DFT results

[B3LYP] sodium strontium ruthenium oxide (NaSr2RuO6) (P21/c) (remark: doubtful): calculated widest gap near the Fermi level = 1.421 eV
[HSE] cesium molybdenum fluoride (Cs2MoF5) (P4/mmm): calculated widest gap near the Fermi level = 3.963 eV, calculated gap between filled and empty levels = 3.963 eV, largest spin moment on one atom = 2.582 μB
[HISS+SOC] GaAl4AsSb4 (R3m), P(Sb) defect (site 3 of 4), 1 in every 28 substituted: calculated widest gap near the Fermi level = 0.562 eV, calculated gap between filled and empty levels = 0.562 eV
[r2SCAN+rVV10] chalcopyrite CuAlSe2, Ni(Cu) defect, 1 in every 16 substituted: calculated widest gap near the Fermi level = 0.954 eV, calculated gap between filled and empty levels = 0.954 eV [lab value: undoped CuAlSe2 (chalcopyrite, I-42d): band gap = 2.71 eV]
[HISS] Sc5In3N8 (Fmm2), neutral N interstitial, 48-atom cell: calculated widest gap near the Fermi level = 2.172 eV, calculated gap between filled and empty levels = 2.172 eV, net spin moment of the cell = 1 μB, largest spin moment on one atom = 0.228 μB
[HSE] scandium cobalt chloride (Sc7CoCl12) (R-3): calculated widest gap near the Fermi level = 0.653 eV, calculated gap between filled and empty levels = 0.653 eV
[HSE] sodium calcium zinc oxide (Na2CaZn2O4) (C2/m): calculated widest gap near the Fermi level = 3.405 eV, calculated gap between filled and empty levels = 3.405 eV
[GGA-PBEsol] KNa2LaCl6 (R3), neutral La-on-Na antisite (site 1 of 2), 30-atom cell: calculated widest gap near the Fermi level = 4.598 eV, calculated gap between filled and empty levels = 0.029 eV
[HISS] SrMoGeO5 (C2/c), V(O) (q = 0) defect (site 1 of 3), 32-atom supercell: calculated widest gap near the Fermi level = 0.486 eV, calculated gap between filled and empty levels = 0.486 eV, net spin moment of the cell = 10 μB, largest spin moment on one atom = 1.844 μB
[HSE] cadmium mercury zinc sulfide (CdHgZn2S4) (P-42m), V(Cd) (q = 0) defect, 32-atom supercell (remark: doubtful: a hybrid seldom loses a moment, so this one has probably kept a false state from its start): calculated widest gap near the Fermi level = 1.996 eV, calculated gap between filled and empty levels = 0.000 eV, net spin moment of the cell = 0.000 μB, largest spin moment on one atom = 0.000 μB
[optPBE-vdW] InAl2BN4 (P-42m), Ti(In) defect, 1 in every 8 substituted (remark: doubtful: the cells may differ in a second way, such as a distortion that only some of them made, so their differences needn't come from the stated change): calculated widest gap near the Fermi level = 2.281 eV, calculated gap between filled and empty levels = 0.000 eV
[HISS] Ni2SiO4 spinel, B(Ni) defect, 1 in every 8 substituted: calculated widest gap near the Fermi level = 2.547 eV, calculated gap between filled and empty levels = 1.975 eV, net spin moment of the cell = 13 μB, largest spin moment on one atom = 1.770 μB